First-principles data

When Cd_Na[0] in Na₂CdSn (P6₃/mmc) (32-atom simulation cell, with respect to the elemental phases) is calculated with PBE (remark: doubtful: it includes the strain energy of another functional's geometry), the formation energy is 0.85 eV.
We ran PET-OMat-S+D3(BJ) (machine-learned potential) on Inᵢ[0] in InAs (P3m1) (36-atom cell, As-rich growth conditions) and found that its formation energy is 1.77 eV.
We ran r2SCAN on Va_Tl[0] in B2 CaTl (32-atom cell, Tl-rich growth conditions) (remark: doubtful) and found that its formation energy is 1.04 eV.
We ran PET-OMAD-S (machine-learned potential) on Va_N[0] (site 2 of 4) in ordered W₀.₅Mo₀.₅N (P3m1) (32-atom simulation cell, with respect to the elemental phases) and found that its formation energy is 1.63 eV.